Task: estimate the r²SCAN+rVV10 result for the reaction GeCl4(g) → GeCl3* + Cl* (dissociative adsorption; GeCl3 goes to the Si rest atom and Cl to the Si adatom) at an adatom and the nearest rest atom (bare Si and bare Si) on clean Si(111)-2×2 with adatoms (1.54 nm² cell) (remark: not checked against measurements).
Answer: adsorption energy before reaction (negative if bound) -0.86 eV and reaction energy (from the separated reactants to the product) -3.07 eV

Task: estimate the HSE06-D3(BJ)//r²SCAN+rVV10 result for the reaction O-BCl2* + H2 → O-BHCl* + HCl (co-reactant's ligand exchange; following O-H* + BCl3 → O-BCl2* + HCl; the grafted B is bonded to one O of the surface) on α-cristobalite SiO₂(101) surface with 4.9 single silanol groups/nm² (1.63 nm² cell) (remark: not checked against measurements).
Answer: adsorption energy before reaction (negative if bound) -0.09 eV, reaction energy (from the separated reactants to the separated products) 0.62 eV, reaction energy (from the separated reactants to the adsorbed products, before desorption) 0.18 eV and desorption energy of the gaseous product 0.44 eV

Q: What does HSE06-D3(BJ)//r²SCAN+rVV10 with a ωB97M-V cluster correction give for the etch step (*Ge)(*GeH)Ge(OH)2 + H2O(g) → (*GeH)Ge(OH)3 + *GeH (H2O breaking the Ge-Ge back bond; once the site has reacted with 1 H2O) on Ge(110), with one H on each top Ge atom (1.36 nm² cell) (remark: not checked against measurements)?
A: The adsorption energy before reaction (negative if bound) is -0.44 eV and the reaction energy (from the separated reactants to the product) is -0.45 eV.

Task: estimate the rev-vdW-DF2//r²SCAN+rVV10 result for the etch step CF4(g) → CF2 (on 1 O) + 2 F (each on 1 Al), with the surface's O-Al formed, and O-Al parted (CF4 breaking its C-F bond) on bare (0001) face of alpha-phase Al₂O₃ (1.37 nm² cell) (remark: not checked against measurements).
Answer: adsorption energy before reaction (negative if bound) -0.31 eV and reaction energy (from the separated reactants to the product) -2.43 eV

Task: estimate the ωB97M-V//r²SCAN+rVV10 result for the reaction O-H* + Si2Cl6 → O-Si(SiCl3)Cl2* + HCl (first ligand exchange; SiCl3 = trichlorosilyl) on OH/H-terminated Si₀.₅Ge₀.₅(100), OH on the dimer Si and H on the dimer Ge, alternating sides along the row (1.22 nm² cell) (remark: not checked against measurements; one random arrangement of the alloy).
Answer: adsorption energy before reaction (negative if bound) -0.70 eV, reaction energy (from the separated reactants to the separated products) -0.72 eV, reaction energy (from the separated reactants to the separated products, at the best site found) -0.81 eV, reaction energy (from the separated reactants to the adsorbed products, before desorption) -1.02 eV and desorption energy of the gaseous product 0.29 eV

Q: What does HSE06-D3(BJ)//r²SCAN+rVV10 give for the reaction AsH3(g) + CH3* → AsH2* + CH4(g) (exchange with a surface group; the molecule's H atom bonds to the surface group's C atom, and the rest of the molecule stays on the surface) at a surface In atom on otherwise unpassivated InP(110) surface (a neighbouring P bears H, 1.47 nm² cell) (remark: not checked against measurements)?
A: The adsorption energy before reaction (negative if bound) is -0.87 eV, the reaction energy (from the separated reactants to the separated products) is -1.23 eV, the reaction energy (from the separated reactants to the adsorbed products, before desorption) is -1.52 eV and the desorption energy of the gaseous product is 0.29 eV.

Q: What does RPBE//r²SCAN+rVV10 give for the reaction O-H* + Zr(NMe2)4 → O-Zr(NMe2)3* + HNMe2 (first ligand exchange) on hydroxylated bixbyite In₂O₃(111) (3.4 bridging OH nm⁻²) (1.78 nm² cell) (remark: not checked against measurements)?
A: The adsorption energy before reaction (negative if bound) is 0.40 eV, the reaction energy (from the separated reactants to the separated products) is 0.33 eV, the reaction energy (from the separated reactants to the adsorbed products, before desorption) is 0.46 eV and the desorption energy of the gaseous product is -0.13 eV.

Task: estimate the HSE06-D3(BJ)//r²SCAN+rVV10 result for the reaction N-H* + Mn(iPr-amd)2 → N-Mn(iPr-amd)* + HiPr-amd (first ligand exchange; iPr-amd = N,N'-diisopropylacetamidinato) on β-Si3N4(0001) with 6.0 NH2 and 6.0 NH per nm² (1.50 nm² cell) (remark: not checked against measurements).
Answer: adsorption energy before reaction (negative if bound) -1.16 eV, reaction energy (from the separated reactants to the separated products) 0.11 eV, reaction energy (from the separated reactants to the separated products, at the best site found) -0.27 eV, reaction energy (from the separated reactants to the adsorbed products, before desorption) -0.83 eV and desorption energy of the gaseous product 0.94 eV

Q: What does rev-vdW-DF2//r²SCAN+rVV10 give for the etch step CH3F(g) → CH3 (on 3 Re) + F (on 3 Re) (CH3F breaking its C-F bond) on bare Re(0001) (1.05 nm² cell) (remark: not checked against measurements)?
A: The adsorption energy before reaction (negative if bound) is -0.27 eV and the reaction energy (from the separated reactants to the product) is -1.68 eV.

Q: What does rev-vdW-DF2//r²SCAN+rVV10 give for the ligand transfer F* + AlCl2(CH3) → Cl* + AlFCl(CH3), which hands Cl to a top In atom (originally bonded to 6 F) on InF₃ (011̄2) surface (1.17 nm² cell) (remark: not checked against measurements)?
A: The adsorption energy before reaction (negative if bound) is -2.19 eV.

Task: estimate the RPBE//r²SCAN+rVV10 result for the reaction HfCl4 → HfCl3* + Cl* (dissociative adsorption) on bare amorphous HfO2 (1.19 nm² cell) (remark: not checked against measurements; includes a rearrangement of the surface; one patch of a glass that a learned potential made).
Answer: adsorption energy before reaction (negative if bound) -1.51 eV

Task: estimate the ωB97M-V//r²SCAN+rVV10 result for the ligand transfer F* + AlH(CH3)2 → H* + AlF(CH3)2, which hands H to a top Zr atom (originally bonded to 5 F and 3 O) on fluorinated monoclinic ZrO₂(1̄11) surface at a F coverage of 18.0 nm⁻² (1.33 nm² cell) (remark: not checked against measurements; the starting site has a lower form; the surface is metastable, as it has a lower form).
Answer: adsorption energy before reaction (negative if bound) -1.70 eV, reaction energy (from the separated reactants to the adsorbed products, before desorption) -1.12 eV and reaction energy (from the separated reactants to the separated products, in the surface's lowest form found) -0.01 eV

Task: estimate the rev-vdW-DF2//r²SCAN+rVV10 result for the reaction N2H4(g) → N2H3* + H* (dissociative adsorption; N2H3 goes to the Al adatom and H to the N rest atom) at an adatom and the nearest rest atom (bare Al and bare N) on AlN(0001̄)-(2×2)-Al_ad, clean surface (1.00 nm² cell) (remark: not checked against measurements).
Answer: adsorption energy before reaction (negative if bound) -2.02 eV and reaction energy (from the separated reactants to the product) -2.93 eV

Q: What does r²SCAN+rVV10 give for the reaction NH3(g) → NH2* + H* (dissociative adsorption) at two neighbouring top atoms (bare C and bare C) on otherwise H-covered diamond(111) (0.88 nm² cell) (remark: not checked against measurements; a structure isn't fully relaxed; its electronic state is in doubt)?
A: The adsorption energy before reaction (negative if bound) is -0.25 eV and the reaction energy (from the separated reactants to the product) is -3.17 eV.